DFT results

the reaction Ru(C6H6)(chd)* + O* → Ru(C6H6)* + cyclo[CH(O)CH2CH2CHCHCH]* on Ru(10-15) precovered with 5.9 O per nm² (1.69 nm² cell, chd: 1,3-cyclohexadiene) was studied in r2SCAN+rVV10//rev-vdW-DF2 (remark: the same calculation in rev-vdW-DF2 missed its lab check on clean surfaces' barriers; the layer rearranges into a higher form than its reference, and a lower one may exist; an adsorbate's ring lies on the surface, and has nearly left its metal; the barrier may be far too high, as the path may not begin at the reactant's lowest pose; the search may have missed a lower arrangement of the layer; the barrier may be too low, as DFT didn't follow the whole path; a lower path may have been missed; DFT didn't follow the whole path), where its activation barrier from reactants adsorbed at infinite separation equals 1.90 eV.

Within HSE06 ΔSCF on r2SCAN+rVV10 geometries, a surface O atom (bonded to 2 Hf, and to Si of the adsorbate; 0.1 Å above the adsorbate-free surface's top heavy atom) beside reacted SiI4 (split into I3Si (on Hf and O) and I (on Hf)) on bare, unpassivated (-111) surface of the monoclinic polymorph of HfO$_2$ (surface coverage 0.76 nm⁻²) (remark: its lab check passed, but had no case like this; other products may be lower) is found to have an O 1s BE (vs. E$_{vac}$ of the adsorbate-free surface, one-point calibration to experiment) of 536.77 eV and an O 1s binding energy shift relative to the substrate peak of 1.29 eV.